Formula  Space group  Method  Result
MnP2RbSe7  P1, triclinic  r2SCAN+rVV10  shortest P–Se bond length 2.17 Å; shortest Mn–Se bond length 2.52 Å; shortest Rb–Se bond length 3.50 Å
AgBr6KSn  P-31c, trigonal  r2SCAN+rVV10  shortest Sn–Br bond length 2.63 Å; shortest Ag–Br bond length 2.85 Å; shortest K–Br bond length 3.21 Å
CuGaMnZn  F-43m, cubic  DFT-r2SCAN  shortest Cu–Zn bond length 2.60 Å; shortest Mn–Ga bond length 2.60 Å; shortest Mn–Zn bond length 2.60 Å
Ba6MgIn  I4/mmm  DFT-r2SCAN  shortest Ba–In bond length 3.70 Å; shortest Ba–Mg bond length 3.70 Å; shortest Ba–Ba bond length 4.27 Å
La4Sn  Imma, orthorhombic  DFT-r2SCAN  shortest La–La bond length 3.17 Å; shortest La–Sn bond length 3.51 Å
Cu2HgS4Sn  Pmn21, orthorhombic  DFT-r2SCAN  shortest Cu–S bond length 2.30 Å; shortest Sn–S bond length 2.44 Å; shortest Hg–S bond length 2.56 Å
Li6MnSe4  P63mc, hexagonal  DFT-r2SCAN  shortest Mn–Se bond length 2.48 Å; shortest Li–Se bond length 2.54 Å
Cs2TlRh3F12  R-3m  DFT-r2SCAN  shortest Rh–F bond length 1.96 Å; shortest Tl–F bond length 2.76 Å; shortest Cs–F bond length 2.93 Å
Cl8Ge2InTl  P-1, triclinic  r2SCAN+rVV10  shortest Ge–Cl bond length 2.26 Å; shortest In–Cl bond length 2.38 Å; shortest Tl–Cl bond length 3.21 Å
AtCeO  P4/nmm, tetragonal  r2SCAN+rVV10  shortest Ce–O bond length 2.37 Å; shortest Ce–At bond length 3.53 Å
Pr3Co3Ga  Cmcm  DFT-r2SCAN  shortest Co–Co bond length 2.32 Å; shortest Co–Ga bond length 2.51 Å; shortest Pr–Co bond length 2.88 Å
Ba2Ga4Pd3Pt  P-4m2, tetragonal  DFT-r2SCAN  shortest Pd–Ga bond length 2.55 Å; shortest Pt–Ga bond length 2.55 Å; shortest Ba–Pd bond length 3.43 Å